Calculations on the (001) facet of cubic Al (aluminum) (#213) (8.7 Å thick film) with hybrid DFT (HSE06) yield a density of states N(E) averaged over approximately EF ± 0.2 eV of 0.333 states/eV per atom. With DFT (r2SCAN), we obtain for a (101)-oriented tetragonal Hf₄NbZn₅ surface (#123) (13.0 Å thick film) a surface energy of 2.07 J/m2. With DFT (r2SCAN), we obtain for P replacing S (next to 1 Cr and 2 In) in a sheet of InCrS₃ (site fraction 1/12) (remark: doubtful) a workfunction of 6.18 eV. With DFT (PBEsol), we obtain for the (10-10) surface of WNi2 (P6/mmm) (10.5 Å film) a workfunction of 4.94 eV. Calculations on chalcopyrite ZnSiP2 (I-42d) with MACE-MPA-0 (machine-learned potential) yield an enthalpy of formation of -0.33 eV per atom. Measurements on it find a formation enthalpy of -0.321 eV/atom. With r2SCAN+rVV10, we obtain for a (100)-oriented tetragonal VCr₇ surface (#139) (4.0 Å thick film) a density of states N(E) averaged over approximately EF ± 0.2 eV of 1.230 states/eV per atom. Calculations on tetragonal Mg₂Zr₂PdAuIn₂ (#115) with hybrid DFT (HSE06) yield a calculated electronic band gap of 0.00 eV. With DFT (r2SCAN), we obtain for a (010)-oriented monoclinic Tl₂Cu₂ZrS₄ surface (#12) (7.4 Å thick film) an E_vac − E_VBM of 5.17 eV. Calculations on a (11-20)-oriented rhombohedral TiNb₃CN₃ surface (#160) (6.2 Å thick film) with r2SCAN+SOC (remark: doubtful: it includes the strain energy of another functional's geometry) yield a surface energy of 2.66 J/m2. Calculations on a sheet of In5GaSe3S3 (Cm) (1 layer) with rev-vdW-DF2 (remark: doubtful: it includes the strain energy of another functional's geometry) yield an enthalpy of formation of -0.51 eV per atom. With HISS, we obtain for orthorhombic Ba₂CaPbTi₄O₁₂ (#42) a calculated electronic band gap of 4.15 eV. Calculations on Au replacing Pt in orthorhombic RhPt₂ZnO₆ (#65) (site fraction 1/6) with hybrid DFT (HSE06) (remark: doubtful: the cell isn't fully relaxed) yield a density of states N(E) averaged over approximately EF ± 0.4 eV of 0.044 states/eV per atom, a spin polarization near EF of -2.22 %, a net spin magnetic moment per cell of 0.400 μ_B and a maximum site-projected spin moment of 0.103 μ_B.